First-principles data

Q: What does TASK on r²SCAN+rVV10 geometries give for a shorted capacitor of polar (Pca21) Hf0.5Zr0.5O2 (001) between W(110) electrodes (8 cation planes thick, ordered alloy, bcc W strained to fit the film, abrupt single-domain model, polarization counted from cubic fluorite, with Ti in place of the metal of the electrode's first plane at its top interface, polarized away from the top interface) (remark: the same calculation in HSE06 missed its lab check)?
A: The electron Schottky barrier height with polarization pointing away from the interface is 1.44 eV, the electron Schottky barrier height with polarization pointing toward the interface is 2.41 eV, the p-type Schottky barrier with polarisation pointing away from the interface is 3.93 eV and the depth of the valence-band maximum below the electrode Fermi level (P toward the interface) is 2.96 eV.

Q: What does PBEsol with a finer k-mesh on r²SCAN+rVV10 geometries give for a shorted capacitor of wurtzite Al0.67Sc0.33N (0001) between Pt(111) electrodes (8 cation planes thick, ordered alloy with zigzag chains of the rarer cation, fcc Pt strained to fit the film, abrupt single-domain model, with Ta in place of the metal of the electrode's first plane at its top interface, polarized away from the top interface) (remark: the same calculation in HSE06 missed its lab check; an electrode reconstructed)?
A: The electron Schottky barrier height with polarization pointing away from the interface is 0.57 eV, the electron Schottky barrier height with polarization pointing toward the interface is 1.94 eV, the p-type Schottky barrier with polarisation pointing away from the interface is 2.35 eV and the depth of the valence-band maximum below the electrode Fermi level (P toward the interface) is 0.98 eV.

Q: What does PBEsol with a finer k-mesh on r²SCAN+rVV10 geometries give for the short-circuited WN/wz-Al0.86Sc0.14N/WN heterostructure (W-terminated electrodes, all layers (0001)-oriented) (WN of NiAs structure type constrained to the film's in-plane cell, ordered alloy 8 cationic layers thick with minority cations along zigzag chains, one domain, sharp interfaces) (remark: the same calculation in HSE06 missed its lab check)?
A: The electron Schottky barrier height with polarization pointing away from the interface is 1.10 eV, the electron Schottky barrier height with polarization pointing toward the interface is 1.81 eV, the p-type Schottky barrier with polarisation pointing away from the interface is 2.31 eV and the depth of the valence-band maximum below the electrode Fermi level (P toward the interface) is 1.61 eV.

Q: What does RPBE on r²SCAN+rVV10 geometries give for a shorted capacitor of tetragonal (P4mm) KNbO3 (001) between TiN(001) electrodes (17 cation planes thick, ending in KO, rock-salt TiN strained to fit the film, started as one domain, polarity named as it started) (remark: the same calculation in HSE06 missed its lab check; the electrode is strained by up to 6.0%; the film split into two opposed domains, so its polarization and field are only means; carriers spilled into the film in r2SCAN+rVV10, so barriers and fields reflect a pinned band edge, not the interface; rough, as the potential in the film isn't linear)?
A: The electron Schottky barrier height with polarization pointing away from the interface is -0.50 eV, the electron Schottky barrier height with polarization pointing toward the interface is -0.49 eV, the p-type Schottky barrier with polarisation pointing away from the interface is 2.11 eV and the depth of the valence-band maximum below the electrode Fermi level (P toward the interface) is 2.09 eV.

Q: What does LDA on r²SCAN+rVV10 geometries give for an orthorhombic (Pca2_1) HfO2(111) ferroelectric capacitor with Ru(0001) electrodes at zero bias (6 cation planes thick, hcp Ru strained to fit the film, abrupt single-domain model, polarization counted from cubic fluorite, with 1/2 O removed for each outermost cation at its top interface, polarized away from the top interface) (remark: the same calculation in HSE06 missed its lab check)?
A: The electron Schottky barrier height with polarization pointing away from the interface is 1.58 eV, the electron Schottky barrier height with polarization pointing toward the interface is 1.93 eV, the p-type Schottky barrier with polarisation pointing away from the interface is 2.70 eV and the depth of the valence-band maximum below the electrode Fermi level (P toward the interface) is 2.35 eV.

Task: estimate the LDA on r²SCAN+rVV10 geometries result for a shorted capacitor of wurtzite Al0.86B0.14N (0001) between N-ended TaN(111) electrodes (8 cation planes thick, ordered alloy with zigzag chains of the rarer cation, rock-salt TaN strained to fit the film, single domain) (remark: the same calculation in HSE06 missed its lab check; an electrode reconstructed; an interface reacted).
Answer: electron Schottky barrier height with polarization pointing away from the interface 2.97 eV, electron Schottky barrier height with polarization pointing toward the interface 3.56 eV, p-type Schottky barrier with polarisation pointing away from the interface 1.63 eV and depth of the valence-band maximum below the electrode Fermi level (P toward the interface) 1.05 eV

Q: What does LDA on r²SCAN+rVV10 geometries give for an orthorhombic (Pca2_1) ZrO2(111) ferroelectric capacitor with Ru(0001) electrodes at zero bias (6 cation planes thick, hcp Ru strained to fit the film, abrupt single-domain model, polarization counted from cubic fluorite, with 1/2 O added for each outermost cation at its top interface, polarized toward the top interface) (remark: the same calculation in HSE06 missed its lab check)?
A: The electron Schottky barrier height with polarization pointing away from the interface is 1.39 eV, the electron Schottky barrier height with polarization pointing toward the interface is 1.86 eV, the p-type Schottky barrier with polarisation pointing away from the interface is 2.41 eV and the depth of the valence-band maximum below the electrode Fermi level (P toward the interface) is 1.94 eV.

Q: What does RPBE on r²SCAN+rVV10 geometries give for the TiN/o-ZrO2/TiN stack in short circuit ((001)-oriented Pca2_1 film, Ti-terminated (111) electrodes) (8 cation planes thick, rock-salt TiN strained to fit the film, abrupt single-domain model, polarization counted from cubic fluorite, with 1 O added for each outermost cation at its top interface, polarized toward the top interface) (remark: the same calculation in HSE06 missed its lab check)?
A: The electron Schottky barrier height with polarization pointing away from the interface is 0.83 eV, the electron Schottky barrier height with polarization pointing toward the interface is 1.05 eV, the p-type Schottky barrier with polarisation pointing away from the interface is 3.16 eV and the depth of the valence-band maximum below the electrode Fermi level (P toward the interface) is 2.95 eV.

Task: estimate the RPBE on r²SCAN+rVV10 geometries result for a shorted thin-film capacitor of wurtzite-structured Al0.67Sc0.33N(0001) with Ti-terminated TiN(111) as top and bottom electrodes (8 cation planes thick, ordered alloy with zigzag chains of the rarer cation, rock-salt TiN strained to fit the film, single domain, with Al in place of the metal of the electrode's first plane at its top interface, polarized away from the top interface) (remark: the same calculation in HSE06 missed its lab check; the electrode is strained by up to 5.6%; an interface reacted).
Answer: electron Schottky barrier height with polarization pointing away from the interface 0.47 eV, electron Schottky barrier height with polarization pointing toward the interface 1.55 eV, p-type Schottky barrier with polarisation pointing away from the interface 2.48 eV and depth of the valence-band maximum below the electrode Fermi level (P toward the interface) 1.40 eV

Q: What does r²SCAN+rVV10 give for a shorted capacitor of polar (Pca21) Hf0.5Zr0.5O2 (001) between Ti-ended TiN(111) electrodes (8 cation planes thick, ordered alloy, rock-salt TiN strained to fit the film, abrupt single-domain model, polarization counted from cubic fluorite, with 1 O removed for each outermost cation at its top interface, polarized toward the top interface) (remark: the same calculation in HSE06 missed its lab check; a band edge is near the Fermi level in r2SCAN+rVV10, so carriers may spill into the film; electrons in the film probably pin an interface's barrier)?
A: The electron Schottky barrier height with polarization pointing toward the interface is 0.12 eV.

Q: What does TASK on r²SCAN+rVV10 geometries give for a polar tetragonal (P4mm) PbZr0.5Ti0.5O3(001) slab between the (001) faces of two short-circuited platinum electrodes (16 cation planes thick, ending in (Zr,Ti)O2 below and PbO above, ordered alloy, fcc Pt strained to fit the film, abrupt single-domain model, polarized away from the top interface) (remark: the same calculation in HSE06 missed its lab check)?
A: The electron Schottky barrier height with polarization pointing away from the interface is 2.40 eV, the electron Schottky barrier height with polarization pointing toward the interface is 1.15 eV, the p-type Schottky barrier with polarisation pointing away from the interface is 1.02 eV and the depth of the valence-band maximum below the electrode Fermi level (P toward the interface) is 2.27 eV.

Q: What does LDA on r²SCAN+rVV10 geometries give for a shorted capacitor of polar (Pca21) Hf0.5Zr0.5O2 (111) between Ir(111) electrodes (6 cation planes thick, ordered alloy, fcc Ir strained to fit the film, abrupt single-domain model, polarization counted from cubic fluorite, with 1/2 O removed for each outermost cation at its top interface, polarized toward the top interface) (remark: the same calculation in HSE06 missed its lab check)?
A: The electron Schottky barrier height with polarization pointing away from the interface is 1.72 eV, the electron Schottky barrier height with polarization pointing toward the interface is 1.63 eV, the p-type Schottky barrier with polarisation pointing away from the interface is 2.23 eV and the depth of the valence-band maximum below the electrode Fermi level (P toward the interface) is 2.32 eV.

Q: What does spin-polarized r²SCAN+rVV10 on geometries relaxed without spin give for a shorted thin-film capacitor of wurtzite-structured ZnO(0001) with V-terminated VN(111) as top and bottom electrodes (8 cation planes across the film, misfit taken up by straining the rock-salt VN, single-domain configuration) (remark: the same calculation in HSE06 missed its lab check; an electrode reconstructed; an interface reacted; carriers spilled into the film in r2SCAN+rVV10, so barriers and fields reflect a pinned band edge, not the interface)?
A: The electron Schottky barrier height with polarization pointing away from the interface is -1.04 eV, the electron Schottky barrier height with polarization pointing toward the interface is 0.24 eV, the p-type Schottky barrier with polarisation pointing away from the interface is 2.22 eV and the depth of the valence-band maximum below the electrode Fermi level (P toward the interface) is 0.94 eV.

Task: estimate the PBEsol with a finer k-mesh on r²SCAN+rVV10 geometries result for a RhAl/ZrO2/RhAl capacitor (polar Pca2_1 (001) film, (110) electrodes, short-circuited) (8 cation layers, mismatch taken up by straining the CsCl-type RhAl, abrupt interfaces, no domain walls, P = 0 taken at cubic fluorite) (remark: the same calculation in HSE06 missed its lab check).
Answer: electron Schottky barrier height with polarization pointing toward the interface 1.74 eV

Task: estimate the PBEsol with a finer k-mesh on r²SCAN+rVV10 geometries result for a shorted capacitor of polar (Pca21) Hf0.5Zr0.5O2 (001) between Si-ended CoSi2(001) electrodes (8 cation planes thick, ordered alloy, fluorite-type CoSi2 strained to fit the film, abrupt single-domain model, polarization counted from cubic fluorite, with 1/2 O removed and 1/2 F added for each outermost cation at its top interface, polarized away from the top interface) (remark: the same calculation in HSE06 missed its lab check; the electrode is strained by up to 5.1%).
Answer: electron Schottky barrier height with polarization pointing away from the interface 0.96 eV, electron Schottky barrier height with polarization pointing toward the interface 1.27 eV, p-type Schottky barrier with polarisation pointing away from the interface 3.07 eV and depth of the valence-band maximum below the electrode Fermi level (P toward the interface) 2.76 eV

Task: estimate the PBEsol with a finer k-mesh on r²SCAN+rVV10 geometries result for a shorted capacitor of polar (Pca21) Hf0.5Zr0.5O2 (001) between O-ended IrO2(100) electrodes (8 cation planes thick, ordered alloy, rutile IrO2 strained to fit the film, abrupt single-domain model, polarization counted from cubic fluorite, with 1 O added for each outermost cation at its top interface, polarized away from the top interface) (remark: the same calculation in HSE06 missed its lab check; the film became distorted at an interface).
Answer: electron Schottky barrier height with polarization pointing away from the interface 3.34 eV, electron Schottky barrier height with polarization pointing toward the interface 1.46 eV, p-type Schottky barrier with polarisation pointing away from the interface 0.72 eV and depth of the valence-band maximum below the electrode Fermi level (P toward the interface) 2.59 eV

Task: estimate the LDA on r²SCAN+rVV10 geometries result for an orthorhombic (Pca2_1) HfO2(001) ferroelectric capacitor with W(110) electrodes at zero bias (8 cation planes thick, bcc W strained to fit the film, abrupt single-domain model, polarization counted from cubic fluorite, with 1 O added for each outermost cation at its top interface, polarized away from the top interface) (remark: the same calculation in HSE06 missed its lab check).
Answer: electron Schottky barrier height with polarization pointing away from the interface 1.73 eV, electron Schottky barrier height with polarization pointing toward the interface 1.93 eV, p-type Schottky barrier with polarisation pointing away from the interface 2.57 eV and depth of the valence-band maximum below the electrode Fermi level (P toward the interface) 2.37 eV

Q: What does PBEsol on r²SCAN+rVV10 geometries give for a shorted capacitor of wurtzite AlN (0001) on Pt(111) and under Ti-ended TiN(111) (8 cation planes thick, fcc Pt and rock-salt TiN strained to fit the film, abrupt single-domain model, polarized away from the top interface) (remark: the same calculation in HSE06 missed its lab check)?
A: The electron Schottky barrier height with polarization pointing away from the interface is 1.83 eV, the electron Schottky barrier height with polarization pointing toward the interface is 2.99 eV, the p-type Schottky barrier with polarisation pointing away from the interface is 2.43 eV and the depth of the valence-band maximum below the electrode Fermi level (P toward the interface) is 1.27 eV.

Q: What does PBEsol with a finer k-mesh on r²SCAN+rVV10 geometries give for a (100) slab of the tetragonal P42/nmc polymorph of Hf0.5Zr0.5O2 between short-circuited Pt(110) capacitor plates (8 cation planes thick, ordered alloy, clamped to the polar phase's lattice, pseudocubic indices, fourfold axis in the plane along the polar phase's long axis, fcc Pt strained to fit the film, abrupt single-domain model) (remark: the same calculation in HSE06 missed its lab check; the electrode is strained by up to 5.7%; an electrode reconstructed)?
A: The two-interface average electron barrier Φe is 1.92 eV and the hole barrier height averaged over both interfaces is 2.25 eV.

Q: What does HSE06 band edges on the r²SCAN+rVV10 line-up give for a shorted capacitor of polar (Pca21) HfO2 (001) between Mo(110) electrodes (8 cation planes thick, bcc Mo strained to fit the film, abrupt single-domain model, polarization counted from cubic fluorite, with 1 O added for each outermost cation at its top interface, polarized toward the top interface) (remark: this method missed its lab check)?
A: The electron Schottky barrier height with polarization pointing away from the interface is 2.29 eV, the electron Schottky barrier height with polarization pointing toward the interface is 2.33 eV, the p-type Schottky barrier with polarisation pointing away from the interface is 3.83 eV and the depth of the valence-band maximum below the electrode Fermi level (P toward the interface) is 3.79 eV.

Task: estimate the PBEsol on r²SCAN+rVV10 geometries result for the Mo(110)/w-Al0.67Sc0.33N(0001)/Mo(110) capacitor in short circuit (8 cation planes thick, ordered alloy with zigzag chains of the rarer cation, bcc Mo strained to fit the film, abrupt single-domain model, with 1/3 H added for each outermost cation at its top interface, polarized away from the top interface) (remark: the same calculation in HSE06 missed its lab check).
Answer: electron Schottky barrier height with polarization pointing away from the interface 0.85 eV, electron Schottky barrier height with polarization pointing toward the interface 1.15 eV, p-type Schottky barrier with polarisation pointing away from the interface 1.97 eV and depth of the valence-band maximum below the electrode Fermi level (P toward the interface) 1.67 eV

Q: What does RPBE on r²SCAN+rVV10 geometries give for the W(110)/w-Al0.67Sc0.33N(0001)/W(110) capacitor in short circuit (8 cation planes thick, ordered alloy with zigzag chains of the rarer cation, bcc W strained to fit the film, abrupt single-domain model, with 1/3 N added for each outermost cation at its top interface, polarized toward the top interface) (remark: the same calculation in HSE06 missed its lab check)?
A: The electron Schottky barrier height with polarization pointing away from the interface is 0.82 eV, the electron Schottky barrier height with polarization pointing toward the interface is 1.43 eV, the p-type Schottky barrier with polarisation pointing away from the interface is 2.18 eV and the depth of the valence-band maximum below the electrode Fermi level (P toward the interface) is 1.57 eV.

Q: What does LDA on r²SCAN+rVV10 geometries give for a shorted VN/PbTiO3/VN ferroelectric capacitor (tetragonal P4mm film, all layers (001)-oriented) (16 cation planes thick, ending in TiO2 below and PbO above, rock-salt VN strained to fit the film, abrupt single-domain model, polarized toward the top interface) (remark: the same calculation in HSE06 missed its lab check; the electrode is strained by up to 5.3%; sensitive to spin; carriers spilled into the film in r2SCAN+rVV10, so barriers and fields reflect a pinned band edge, not the interface; electrons in the film probably pin an interface's barrier)?
A: The electron Schottky barrier height with polarization pointing away from the interface is 0.02 eV, the electron Schottky barrier height with polarization pointing toward the interface is -0.13 eV, the p-type Schottky barrier with polarisation pointing away from the interface is 1.62 eV and the depth of the valence-band maximum below the electrode Fermi level (P toward the interface) is 1.77 eV.

Q: What does PBEsol with a finer k-mesh on r²SCAN+rVV10 geometries give for a shorted capacitor of tetragonal (P4mm) PbTiO3 (001) on SrO-ended SrRuO3(001) and under Pd(001) (17 cation planes thick, ending in TiO2, cubic perovskite SrRuO3 and fcc Pd strained to fit the film, abrupt single-domain model, polarized toward the top interface) (remark: the same calculation in HSE06 missed its lab check; sensitive to spin; a band edge is near the Fermi level in r2SCAN+rVV10, so carriers may spill into the film)?
A: The electron Schottky barrier height with polarization pointing away from the interface is 1.11 eV, the electron Schottky barrier height with polarization pointing toward the interface is -0.05 eV, the p-type Schottky barrier with polarisation pointing away from the interface is 0.46 eV and the depth of the valence-band maximum below the electrode Fermi level (P toward the interface) is 1.63 eV.